Computed values

When a freestanding HfO2 membrane with (001) faces and 6 cation layers, derived from the tetragonal P42/nmc polymorph (3.6 × 3.6 × 5.2 Å cell setting, surface peroxide formed by adding 2 O per face per 25 Å² cell) is calculated with PBEsol on r²SCAN+rVV10 geometries (remark: not checked against measurements), the bulk energy of the parent phase with respect to monoclinic P21/c bulk is 134.8 meV per cation.
We ran PBEsol on r²SCAN+rVV10 geometries on a freestanding Hf0.5Zr0.5O2 membrane with (001) faces and 6 cation layers, derived from the tetragonal P42/nmc polymorph (indexed using lattice parameters 3.6, 3.6 and 5.2 Å, Hf planes alternating with Zr planes, 2 exchange(s) of type O → 2 F per 26 Å² on each of the two surfaces) (remark: not checked against measurements) and found that its bulk energy of the parent phase with respect to monoclinic P21/c bulk is 106.7 meV per cation.